La6Ir3Sb [P2_1/m, #11] | r2SCAN | nearest-neighbour La–Ir distance: 2.79 angstrom | nearest-neighbour La–Sb distance: 3.32 angstrom
La6AgAu [I4/mmm, #139] | r2SCAN | nearest-neighbour La–Ag distance: 3.28 angstrom | nearest-neighbour La–Au distance: 3.28 angstrom | nearest-neighbour spacing d(La–La): 3.71 angstrom